Calculated properties

With DFT (PBEsol), we obtain for Al<sub>3</sub>Ga<sub>4</sub>As<sub>7</sub> (space group R3m) a calculated widest band gap in the vicinity of the Fermi level of 0.787 eV and a calculated highest occupied to lowest unoccupied eigenvalue gap of 0.787 eV.